Simulation summary

Calculations on Ru in place of one Ta atom 3.7 Å below the N-terminated ε-TaN(10-11) surface with BEEF-vdW on rescaled rev-vdW-DF2 geometries (remark: the same calculation in rev-vdW-DF2 missed its lab check on pure metals) yield a substitutional formation energy E_form (Ru supplied by solid ruthenium, Ta removed to solid tantalum) of 4.05 eV.